RPBE predicts that the (112) facet of tetragonal yttrium disilicide (slab: large) has a DFT-RPBE adsorption energy E_ads of H of 0.01 eV. r²SCAN gives La7Ga16OsO36 in Cm a calculated band gap Eg of 1.08 eV. G0W0@r²SCAN (with r²SCAN's spin-orbit coupling added) predicts that monoclinic Ag2Ga2SeS3 in C2, No. 5 has a calculated min. direct gap (G0W0, incl. SOC) of 2.10 eV and a calculated offset of the smallest direct gap above the band gap in G0W0 with SOC of 0.00 eV. r²SCAN predicts that the (110) surface of LiAlCl4 in P-42c has an E_surf of 0.15 J m-2. r²SCAN gives the (411) surface of Y4Si3 in I-43d an E_surf of 1.43 J m-2. HSE predicts that TaSb3O8 in Pc has a calculated band gap Eg of 3.51 eV. the study of a defect (r²SCAN+rVV10, against HSE06's band edges, with one trapped carrier's self-interaction removed) gives antimony incorporated on the tellurium sublattice (Sb_Te) in B8 magnesium telluride a ΔEf of the defect at midgap under optimal growth conditions for its formation of 0.74 eV. HSE predicts that double perovskite Sr2CoNbO6 in Fm-3m, No. 225 has a calculated direct band gap of 3.82 eV, a density ρ of 6.05 g cm⁻³ and a ΔE vs. competing phases of -4 meV atom⁻¹.